Simulation summary

formula & case & functional & remark & ΔE_elec of reaction [eV] & reaction free energy ΔG(T = 200 °C, pi = 1 bar for each gas) [eV] & reaction free energy ΔG(T = 300 °C, pi = 1 bar for each gas) [eV] & reaction free energy ΔG(T = 400 °C, pi = 1 bar for each gas) [eV] \\
\hline
reaction WO2Cl2(g) + 2 H2(g) + 2/3 NH3(g) → W(s) + 1/3 N2(g) + 2 HCl(g) + 2 H2O(g) & - & RPBE//rev-vdW-DF2 & this method missed its lab check, putting depositions too far uphill & 1.53 & 1.18 & 1.07 & 0.97 \\
reaction IrCp(CO)2(g) → Ir(s) + 5/2 C2H2(g) + 2 CO(g) & - & RPBE//rev-vdW-DF2 & this method missed its lab check, putting depositions too far uphill & 6.08 & 3.13 & 2.58 & 2.04 \\
reaction Mo((CH3)3CN)2(N(CH3)2)2(g) + Si2H6(g) → MoSi2(s) + (CH3)3CNH2(g) + CH3C(CH2)CH3(g) + 2 CH3NCH2(g) + 7/2 H2(g) + 1/2 N2(g) & - & rev-vdW-DF2 & this method missed its lab check, putting depositions too far uphill & 0.51 & -3.71 & -4.49 & -5.27 \\
reaction NiCp(NO)(g) + 5 HCOOH(g) → Ni(s) + 10 CO(g) + 15/2 H2(g) + NO(g) & - & RPBE//rev-vdW-DF2 & this method missed its lab check, putting depositions too far uphill & 11.00 & 0.63 & -1.11 & -2.86 \\
reaction Co(iPr-amd)2(g) + 24 N2O(g) → Co(s) + 12 CO2(g) + 4 HCN(g) + 15 H2(g) + 24 N2(g) & iPr-amd: N,N'-diisopropylacetamidinate & r2SCAN+rVV10//rev-vdW-DF2 & this method missed its lab check, putting depositions too far uphill & -43.87 & -68.22 & -72.38 & -76.62 \\
reaction Hf(CH3)2Cp2(g) + SiHCl3(g) + 8 H2(g) → HfSi(s) + 9/2 C2H4(g) + 3 CH4(g) + 3 HCl(g) & - & r2SCAN+rVV10//rev-vdW-DF2 & this method missed its lab check, putting depositions too far uphill & 0.16 & 0.00 & -0.24 & -0.44 \\